Computed values

Formula  Space group  Method  Remark  Result
Ti4GaAl5  P4/m  DFT-r2SCAN  -  cell volume per atom 15.9 Å³/atom
bismuth tantalum oxide (BiTa7O19)  P6_322  DFT-r2SCAN  -  ΔEf -2.94 eV/atom
C10H6Ag2N10O6  C2/c  r2SCAN+rVV10  -  energy offset between the first and second valence bands 0.00 eV
C10H16Cl4N6Pd  P-1  r2SCAN+rVV10  -  mean net atomic charge of Pd from Bader analysis 0.65 e; mean net atomic charge of C from Bader analysis 0.42 e; mean net atomic charge of N from Bader analysis -1.31 e; mean net atomic charge of H from Bader analysis 0.33 e; mean net atomic charge of Cl from Bader analysis -0.57 e
TiPd15Sn4 intermetallic  P4/mmm  DFT-r2SCAN  -  L* (CIELAB colour) 85; a* -1; yellowness (b*) 4; CIELAB chroma 5
Ba5(BO3)3(CN)  C2221  DFT-r2SCAN  -  B/G 2.97; longitudinal acoustic velocity 4.49 km/s; sound velocity vT (shear mode) 2.17 km/s; average sound velocity 2.43 km/s; Debye characteristic temperature 286 K; minimum lattice thermal conductivity 0.76 W/mK
Pr2CoPtO6  P21/c  DFT-HSE06  4f moments left out  max abs(m) in Co atomic spheres 2.58 Bohr magnetons
BeCdSi2As4  I-4  DFT-r2SCAN  -  elastic stiffness C11 119 GPa; elastic stiffness C12 50.9 GPa; elastic stiffness C13 54.3 GPa; elastic stiffness C33 118 GPa; elastic stiffness C44 58.8 GPa; elastic stiffness C66 56.6 GPa
NbI2Br2Cl  P-1  r2SCAN+rVV10  -  calculated smallest direct band-gap energy Eg,dir 1.35 eV; calculated band gap in the presence of spin-orbit coupling 1.11 eV
bcc vanadium  -  DFT-r2SCAN  -  absorptive part of the interband relative permittivity at 3 eV 22; absorptive part of the interband relative permittivity at 5 eV 7.1
GdFe4Al8 intermetallic  I4/mmm  DFT-r2SCAN  -  unscreened Drude ħω_p 3.87 eV; minimum unscreened plasma energy over polarizations 2.96 eV; lowest plasmon energy ħω_pl 17.23 eV; solar absorptance of an opaque sample 44 %; luminous transmittance T_lum for a 10 nm thin film 28 %; hyperbolic bandwidth 0.00 eV
Zr2AuGa2 intermetallic  C2/m  DFT-r2SCAN  -  number of electrons in occupied 4p states per Ga atom 2.5; Ga 4p-band center vs. EF (occupied states) -2.82 eV
TiV2Ni9 intermetallic  P4/mmm  DFT-r2SCAN  -  calculated band gap 0.00 eV
lanthanum magnesium aluminum telluride (La3MgAlTe7)  P6_3  DFT-HSE06  -  calculated smallest direct band-gap energy Eg,dir 2.20 eV; calculated band gap in the presence of spin-orbit coupling 1.72 eV; calculated minimum direct band gap with spin-orbit coupling 1.90 eV
Ac3NCl6  P-1  r2SCAN+rVV10  -  number of electrons in occupied 3p states per Cl atom 5.3; centroid of the occupied Cl 3p PDOS (E_VBM = 0) -2.77 eV
potassium bismuth selenide (KBiSe2)  R-3m  r2SCAN+rVV10  -  mh* (ab plane) 1.0 m_e; hole effective mass along the c axis 14 m_e